Calculated properties

the reaction Al(N(CH3)2)3* → Al(N(CH3)2)2* + N(CH3)2* on Al-terminated θ-CuAl2(001) precovered with 3.3 (Cp) per nm² (1.83 nm² cell) was studied in harmonic transition-state theory on RPBE//rev-vdW-DF2 (remark: the surface itself rearranges; the layer rearranges into a higher form than its reference, and a lower one may exist; the search may have missed a lower arrangement of the layer; may be too fast, as any rise to the separated fragments isn't counted), where its log10(reaction probability per collision from the gas) at 300 °C, site blocking by the layer ignored equals -32.9.
Within ωB97M-V/SMD//B3LYP-D4 with 12 explicit outer waters plus a DLPNO-CCSD(T) correction found without them, the aqueous-phase reaction [Hf(OH)<sub>2</sub>(H<sub>2</sub>O)<sub>6</sub>]²⁺ + C<sub>2</sub>H<sub>5</sub>NO<sub>2</sub> → [Hf(C<sub>2</sub>H<sub>4</sub>NO<sub>2</sub>)(OH)(H<sub>2</sub>O)<sub>4</sub>]²⁺ + 3 H<sub>2</sub>O (ligand, in any protonation state: acetohydroxamate) (remark: not checked against measurements, and ωB97M-V/SMD's mean absolute error on binding constants is 2.5 log units) is found to have a logarithm of the equilibrium constant (log_10 K) at 25 °C of 10.6.
Within transition-state theory on r²SCAN+rVV10 with PBEsol's prefactor, an individual Pt atom on the (211) surface of W (remark: this method missed its lab check on barriers; the program warned about an electronic state; the slab's magnetism may be an artefact) is found to have a surface-diffusion hop rate per path, lowest-barrier direction, 25 °C of 17000 s⁻¹, a surface-diffusion hop rate per path, lowest-barrier direction, 100 °C of 630000 s⁻¹, a surface-diffusion hop rate per path, lowest-barrier direction, 250 °C of 4e+07 s⁻¹ and a surface-diffusion hop rate per path, lowest-barrier direction, 400 °C of 3.9e+08 s⁻¹.
Within rev-vdW-DF2, BH3 adsorbed on Ir(111) precovered with 2.5 Me-amd per nm² (1.61 nm² cell, Me-amd: N,N'-dimethylacetamidinate) (remark: this method missed its lab check on clean surfaces; the clean surface's cell may differ in width) is found to have a ΔΔE_ads vs. clean surface (positive = weaker binding) of 0.16 eV.
the reaction Al(CH3CH(CH2)CH3)* → Al* + CH3CH(CH2)CH3* on Al-terminated NiAl(100) was studied in RPBE//rev-vdW-DF2 (remark: the barrier may be too low, as DFT didn't follow the whole path), where its E<sub>a</sub> from the adsorbed reactant equals 1.11 eV.
the reaction CH3CH2CH2* → CH3CHCH2* + H* on Rh(100) was studied in RPBE//rev-vdW-DF2, where its E<sub>a</sub> from the adsorbed reactant equals 0.42 eV.
Within hybrid DFT (HSE06), interstitial O next to interstitial O in InGaZnO4 (P2/m) (with its cations ordered, net spin 1 μB at charge -1 and 0 μB at charge -2) (remark: one charge is never the lowest (negative U); the pair isn't bound at some charges) is found to have a configuration coordinate displacement ΔQ for the -1/-2 transition of 2.89 amu^½ Å and a ΔR<sub>max</sub> between charge states -1 and -2 of 0.20 Å.
Within RPBE on r²SCAN+rVV10 geometries, a ferroelectric o-phase (Pca21) ZrO<sub>2</sub> (001) layer between two grounded Mo (110) contacts (8 cation planes thick, bcc Mo strained to fit the film, abrupt single-domain model, polarization counted from cubic fluorite, with 1/2 O removed for each outermost cation at its top interface) (remark: not checked against measurements; such voltages were far off in lab checks, mostly with the wrong sign) is found to have a built-in voltage V<sub>bi</sub> (top minus bottom electron barrier, D = 0) of -0.19 V.
Within HISS, a gallium antisite on the arsenic site in gallium monoarsenide (GaAs) (M<sub>tot</sub> = 0 μ_B at q = 0, M<sub>tot</sub> = 1 μ_B at q = -1) (remark: the spin is unsure; such barriers missed their lab check, and real ones can be far lower) is found to have a ΔE<sub>b</sub> for e⁻ capture (Marcus), initial charge state 0 of 0.22 eV and an E<sub>b</sub> (Marcus), hole capture, q = -1 of 0.01 eV.
A lattice Te atom given an initial recoil energy in diantimony tritelluride (Sb<sub>2</sub>Te<sub>3</sub>) (tetradymite structure, PKA bonded to 3 Sb, 140-atom supercell at 0 K, r2SCAN+rVV10 lattice, recoil about 3° off a bond axis, pointing toward that neighbour, 3° from the nearest bond direction, 53° from the c axis, impact parameter 0.2 Å with the Sb atom 3.0 Å ahead, single trajectory at 35.7 eV recoil energy) was studied in r²SCAN molecular dynamics, where its distance of the primary knock-on atom (PKA) from its initial position at 7.45 fs equals 0.54 Å, its distance of the primary knock-on atom (PKA) from its initial position at 10.58 fs equals 0.77 Å, its distance of the primary knock-on atom (PKA) from its initial position at 15.55 fs equals 1.10 Å, its distance of the primary knock-on atom (PKA) from its initial position at 24.78 fs equals 1.50 Å, its distance of the primary knock-on atom (PKA) from its initial position at 34.33 fs equals 1.59 Å and its distance of the primary knock-on atom (PKA) from its initial position at 53.32 fs equals 1.57 Å.
Y adatom on free-standing O-doped 1H-MoTe<sub>2</sub> monolayer (one upper-face Te replaced by O) was studied in rev-vdW-DF2 on r²SCAN+rVV10 geometries (remark: not checked against measurements; assumes that the spin changes freely; at its deepest site the atom has taken the place of one Mo, which it pushed off), where its E<sub>b</sub> for penetration through the sheet, from the most stable site equals 2.94 eV.
An O atom (bonded to 4 Zn; 3.06 Å from the defect) (the higher in shift of 2 such) at an O vacancy holding one H (charge -1; as H on metal; the missing O was bonded to 2 In and 2 Zn; nearest metals Zn at 1.8 Å, Zn at 2.0 Å, In at 2.3 Å, In at 2.7 Å and Zn at 3.4 Å) in amorphous oxide of In and Zn in the atomic ratio 1:5 was studied in DFT (r2SCAN) (remark: not checked against measurements; a learned potential made the glass; it may ionize in a larger cell; metals trap two of the electrons, and in HSE06 such forms are almost never as stable as charge +1; without the cell's charged background, about 0.2 eV higher per unit of positive charge; with the core hole its sign may differ), where its initial-state O 1s binding energy relative to the average for oxygen in the defect-free film equals 0.17 eV and its defect-induced initial-state shift in the O 1s binding energy of the same atom equals 0.07 eV.
the reaction SiBrI2* → SiBrI* + I* on Si-terminated HfSi(210) (axes b < c < a) was studied in RPBE//rev-vdW-DF2 (remark: not checked against measurements), where its reaction energy at infinite separation of the adsorbed species equals -0.30 eV.
Within PBEsol on r²SCAN geometries, Au migration by the vacancy mechanism in Mo3Si (Pm-3n) (on Mo's site, paired with a vacancy of Mo, rich limits set by the pure elements or spontaneous vacancies, ignoring other compounds) (remark: the same calculation in r2SCAN missed its lab check; an upper bound; diffusion in real samples may be far faster) is found to have an activation energy of diffusion with equilibrium vacancies, Mo-rich of 3.93 eV and an activation energy of diffusion with equilibrium vacancies, Si-rich of 3.43 eV.
A complex of the nitrogen self-interstitial and a substitutional manganese impurity at the gallium site in gallium mononitride (GaN) (charge +1, spin 2, about Cs symmetry, nucleus: Ga with 4 N at 1.94 to 1.97 Å, 3.16 Å from the atom with the most spin, mean of 2 alike) was studied in r²SCAN on HSE06 geometries (remark: a state with opposed spins is lower; not HSE06's ground state), where its spin-up minus spin-down electron count in the atom's Voronoi cell equals 0.007 electrons.
Within r²SCAN with HSE06 band edges + a hydrogenic model with r²SCAN's band mass, a substitutional silicon impurity at the gallium site in Ga<sub>7</sub>AlAs<sub>8</sub> (No. 216) (ordered alloy, Wyckoff position 4a, coordinated by 4 As at an average distance of 2.46 Å) (remark: spin-orbit coupling matters here, and is left out; this method missed its lab check) is found to have a (+/0) charge transition level above the VBM of 1.48 eV and a (+/0) charge transition level below the CBM of 0.01 eV.
Within transition-state theory on rev-vdW-DF2//r²SCAN+rVV10, the reaction O-H* + SiH3Cl → O-SiH3* + HCl (first ligand exchange) on OH-terminated amorphous SiO<sub>2</sub> (4.1 OH nm⁻²) (cell area 1.45 nm²) (remark: r2SCAN+rVV10 missed its lab check on barriers; one patch of a glass that a learned potential made) is found to have a lg(r/s⁻¹) per vacant site for reaction from the gas phase at 100 °C and 1 Torr of -6.1, a lg(r/s⁻¹) per vacant site for reaction from the gas phase at 200 °C and 1 Torr of -4.7, a lg(r/s⁻¹) per vacant site for reaction from the gas phase at 300 °C and 1 Torr of -3.7, a lg(r/s⁻¹) per vacant site for reaction from the gas phase at 400 °C and 1 Torr of -2.9, a common logarithm of the rate coefficient in s⁻¹ for reaction from the adsorbed state at T = 100 °C of -2.4 and a common logarithm of the rate coefficient in s⁻¹ for reaction from the adsorbed state at T = 200 °C of 0.4.
Within harmonic transition-state theory on r²SCAN+rVV10//rev-vdW-DF2, the reaction N2H4* → 2 NH2* on Mo(110) precovered with 6.2 I per nm² (1.12 nm² cell) (remark: the same calculation in rev-vdW-DF2 missed its lab check on clean surfaces' barriers; any barrier to entering the layer is left out; only an estimate, as no saddle converged) is found to have a log10(reaction probability per collision from the gas) at 300 °C, site blocking by the layer ignored of -0.5.
Within LAK with a full core hole on r²SCAN geometries, an O atom (of a hydroxyl; neighbours Ga at 1.89 Å (which has 4 O), Zn at 2.03 Å (4 O); H at 0.999 Å; 1.0 Å from the defect) at interstitial H (charge +1; as a hydroxyl; nearest metals Ga at 2.4 Å, Zn at 2.4 Å, Zn at 2.5 Å, Zn at 2.9 Å and Zn at 3.0 Å) in amorphous oxide of Ga and Zn in the atomic ratio 1:2 (convolved with a 1 eV broadening function, energies calibrated on the observed peak of ZnO) (remark: such values missed their lab check; a learned potential made the glass; includes a lasting rearrangement of the glass) is found to have a leading-edge position of the O K-edge XAS at σ<sub>abs</sub> = 0.25 Mb of 533.52 eV, a normalized first moment of the O K-edge XAS spectrum over 528–548 eV of 539.59 eV, a X-ray absorption peak energy E<sub>p</sub> (O K edge, 1st of 2 peaks) of 539.4 eV and an energy of the 2nd of 2 maxima in the oxygen K-edge X-ray absorption spectrum of 542.1 eV.
Within r²SCAN+rVV10, the etch step CF3I(g) → CF3 (on 1 O) + I (on 1 Ge) (CF3I breaking its C-I bond) on clean rutile GeO<sub>2</sub>(110) surface (cell area 1.07 nm²) (remark: sensitive to the slab's thickness) is found to have a HOMO level of the slab before the etch step (E<sub>vac</sub> = 0) of -8.29 eV, a slab conduction band minimum (CBM) including surface states, relative to vacuum, before reaction of -6.03 eV and a transition-state shift in the cell's outward dipole moment, referenced to the surface before the step of 0.66 e Å.
Within RPBE ΔSCF on r²SCAN+rVV10 geometries, a surface Co atom (bonded to 7 Si, and to Hf of the adsorbate; 0.6 Å below the adsorbate-free surface's top heavy atom; one of 3 alike) beside reacted HfI4 (split into HfI3 (on Co and Si) and I (on Co and Si)) on bare CoSi2(111), ending in a Si-Co-Si trilayer (coverage 0.91 per nm²) (remark: its lab check passed, but had no case like this; other products may be lower) is found to have a Co 2p3/2 CLS relative to the substrate component of -0.11 eV.
hydrogen interstitial (H_i) in amorphous In-Si oxide with In:Si = 14:1 (sample #4, 152 atoms) was studied in DFT (r2SCAN) (remark: a learned potential made the glass; not checked against measurements; the RPA puts such levels lower in energy; the trap may ionise in a larger cell), where its E<sub>c</sub> − E(+1/-1), lowest-energy site for each charge state equals -1.02 eV.
an O vacancy near the interface between amorphous Al<sub>2</sub>O<sub>3</sub> and monolayer MoS<sub>2</sub>, Al<sub>2</sub>O<sub>3</sub> on top (2.1 Å into the amorphous Al2O3 from interface 1, total charge 0, reaction: the O vacancy + H2 → 2 H on its cations) was studied in HSE06+D3(BJ) + transition-state theory with a kT/h prefactor (remark: one path at one site in one model; may include a change elsewhere in the stack; not checked against measurements), where its log₁₀ of the forward reaction rate (s⁻¹) including zero-point energy at 125 °C equals 6.9, its log₁₀ of the forward reaction rate (s⁻¹) including zero-point energy at 400 °C equals 9.6, its log10 k_−1 (k_−1 in s⁻¹, reverse step, ZPE-corrected) at 125 °C equals -5.5 and its log10 k_−1 (k_−1 in s⁻¹, reverse step, ZPE-corrected) at 400 °C equals 2.2.
an excess Y atom in non-crystalline Cu<sub>50</sub>Ta<sub>50</sub> (initially placed in the largest voids and relaxed, averaged over sites) was studied in DFT (r2SCAN) (remark: a learned potential made the glass), where its QTAIM charge of Y at the equilibrium position equals 1.46 e, its volume of the Bader basin of Y at its resting site equals 14.0 Å3, its Y magmom, relaxed site equals 0 μ_B and its nearest-neighbor distance of Y in the relaxed structure equals 2.62 Å.
Within DFT (r2SCAN), an O atom (bonded to 2 In and 1 Ga; to 3 In and 1 Ga without the defect; 2.76 Å from the defect) at an O vacancy (charge +2; the missing O was bonded to 2 In and 1 Ga; nearest metals Ga at 2.0 Å, In at 2.5 Å, In at 3.0 Å, In at 3.2 Å and Ga at 3.4 Å) in amorphous oxide of In and Ga in the atomic ratio 3:1 (remark: such values missed their lab check; a learned potential made the glass; includes a lasting rearrangement of the glass; the sign means little, as η is near 1) is found to have an oxygen-17 quadrupolar coupling C_Q of 5.07 MHz and an asymmetry parameter of the nuclear quadrupole interaction of 0.97.
Within PBEsol on r²SCAN+rVV10 geometries, a free-standing (001) film of 6 cation layers cut from tetragonal (P42/nmc) Hf0.5Zr0.5O2 (indexed on a 3.6 × 3.6 × 5.2 Å cell, Hf and Zr in alternate planes, with 1 HF taken up on each face per 26 Å² cell) (remark: not checked against measurements; the film left that phase as it relaxed, and what it became depends on the search; sensitive to the arrangement of H) is found to have an absolute vacuum-level difference between the two surfaces of 0.12 eV.
A Zn atom (bonded to 4 O; 3.59 Å from the defect) at an O vacancy holding one H (charge +1; as H on metal; the missing O was bonded to 2 In and 2 Zn; nearest metals Zn at 1.7 Å, In at 2.0 Å, In at 2.6 Å, Zn at 2.8 Å and Zn at 3.0 Å) in amorphous indium gallium zinc oxide with an atomic ratio of In:Ga:Zn = 5:1:6 was studied in DFT (r2SCAN) (remark: such values missed their lab check; a learned potential made the glass), where its C_Q(⁶⁷Zn) equals 17.1 MHz and its asymmetry parameter of the nuclear quadrupole interaction equals 0.82.
Within PBE0-D3(BJ)//ωB97X-D3(BJ), the gas-phase oxidative addition NbHCp2 + CH3OH → NbH2(CH3O)Cp2 (remark: the same calculation in ωB97M-V missed its lab check on activation energies) is found to have a singlet TS enthalpy relative to isolated reactants (T = 298 K) of 18.0 kJ mol⁻¹.
Within ωB97X-D3(BJ), the homogeneous gas-phase protolytic reaction between BBr<sub>2</sub>Cl and HCl producing BBrCl<sub>2</sub> and HBr is found to have a bond length r(B–Br) (reactant 1, reacting bond) of 1.90 Å, a Mayer's bond order for the reacting boron-bromine bond in the first-listed reactant of 1.36, a B Hirshfeld charge (first reactant) of 0.11 e, a H–Cl interatomic distance for the bond undergoing reaction in the second reactant of 1.28 Å and a MBO(H–Cl) for the reacting bond in the second reactant of 0.99.
Within DFT (PBEsol), interstitial O at the coincidence interface of C54 TiSi2(001) with bcc Ta(110) (interfacial solute concentration 1 atom per 1.18 nm², surface meshes matched 6:15, azimuthal rotation 10.7°, epitaxial strains in Ta of 1.6% and 0.2%, Miller indices for a < b < c) (remark: the same calculation in r2SCAN missed its lab check; an idealized interface, with no sites tried inside the Ta; the conductor would break within itself first) is found to have a change in Griffith work of interfacial separation per solute atom (Rice-Wang, negative if embrittling), solute on the tantalum fracture surface of -1.21 eV.
Within PBEsol ΔSCF on r²SCAN+rVV10 geometries, a surface Zr atom (bonded to 6 O, and to Cl of the adsorbate; 1.1 Å below the adsorbate-free surface's top heavy atom) beside the adsorbed product of the step O-H* + AlCl3 → O-AlCl2* + HCl on hydroxylated monoclinic ZrO2(001), with 7.5 bridging OH per nm² (coverage 0.93 per nm²) (remark: its lab check passed, but had no case like this; its calibration, in a metal, may not carry over; the product may have lower forms; less sure for a transition metal in a compound) is found to have a Zr 3d5/2 binding energy (referenced to the vacuum level of the adsorbate-free surface, calibrated to one measured line) of 186.25 eV.
Within r²SCAN+rVV10, the reaction N-H* + N-ZnEt* → (N)2Zn* + C2H6 (later ligand exchange; following N-H* + ZnEt2 → N-ZnEt* + C2H6; the grafted Zn is bonded to one N and one NH2 of the surface) on NH<sub>2</sub>/NH-terminated β-Si<sub>3</sub>N<sub>4</sub>(0001) (6.0 and 6.0 nm⁻², respectively) (cell area 1.50 nm²) is found to have a saddle-point distance R(H···C) of the bond formed in the reaction of 1.40 Å, a saddle-point distance R(Zn···N) of the bond formed in the reaction of 2.19 Å, a TS bond length of the scissile N-H bond of 1.38 Å, a TS bond length of the scissile Zn-C bond of 2.24 Å and a lower limit for the imaginary reaction-coordinate frequency of the activated complex of 1443 1/cm.